{"formula": "NaReF6", "sg": "Fm-3m", "case": "(001) surface, 4.2 Å film", "xc": "HSE06", "magnetic moment [μB/atom]": 0.25}
{"formula": "(10-10) hexagonal Sc₂Co₃Al surface", "sg": "P6₃/mmc", "case": "8.7 Å film", "xc": "r2SCAN", "remark": "doubtful", "magnetic moment [μB/atom]": 0.55}